ωB97M-V/C-PCM//B3LYP-D4 run on the aqueous cleavage of the Si-C bond of Si(OH)3-CH2SiH3 (a cluster model of SiC or SiCO) by HF, 6 further explicit waters, etchant at 1 mol/L, dissociative path (remark: this method missed its lab check) finished: Gibbs energy of the reactant complex relative to the separated reactants (25 °C) = 19.6 kJ/mol, Gibbs energy of the first transition state relative to the separated reactants (H transfer, 25 °C) = 157.7 kJ/mol, Gibbs energy of the first intermediate relative to the separated reactants (with the bond whole, 25 °C) = 150.4 kJ/mol, Gibbs energy of the second transition state relative to the separated reactants (Si-C breaks and 2 H transfers, 25 °C) = 166.4 kJ/mol, Gibbs energy of the second intermediate relative to the separated reactants (with the bond broken and nothing in its place, 25 °C) = 134.2 kJ/mol, Gibbs energy of the product complex relative to the separated reactants (25 °C) = -84.2 kJ/mol